First-principles data

hexagonal Pr3ZnBi5 (No. 193) was studied in DFT-r2SCAN (remark: 4f moments left out), where its net magnetization equals 0.0 Bohr magnetons per atom.
hexagonal Sr3GaN3 (No. 176) was studied in r2SCAN+rVV10, where its net magnetization equals 0.0 Bohr magnetons per atom.